Simulation summary

formula, symmetry, method, Weiss temperature [K]
TiCuAl, Cmcm, r²SCAN, 34